DFT results

Task: estimate the HSE06 hybrid DFT result for Li1 Sb1 Sr1 (space group Pnma, orthorhombic).
Answer: calculated VBM–CBM gap 1.20 eV

Q: What does r2SCAN meta-GGA give for LiCu3 (space group I4/mmm)?
A: The D_calc is 7.07 g/cm3, the decomposition energy ΔE_d (compound minus competing phases) is 24 meV per atom and the D(E_F) is 0.29 per eV per atom.